Task: estimate the r2SCAN result for Ti2Sc4Si3C3 (C2/c, monoclinic).
Answer: V_zz(Ti) 1.23 ×10²¹ V/m², asymmetry parameter of the electric field gradient at Ti 0.07, magnitude of e²qQ/h at the Ti site 7.33 MHz and highest zero-field quadrupole resonance frequency of the Ti nuclei 1.57 MHz